AM05 predicts that a neutral vacancy on the Rh sublattice (V_{Rh}) (5-fold site) in LaP2Rh2 (space group P4/nmm, No. 129) (40 atoms/cell) has a density of states within about 0.4 eV of the Fermi level of 0.569 states/eV per atom.
DFT-r2SCAN predicts that the (10-10) surface of TiMoC2 (space group R-3m) (3.5 Å film) has a mean distance to the nearest neighbour of 2.033 Å, a distance between the film's outermost nuclei of 2.449 Å and a shortest distance between two atoms of 1.997 Å.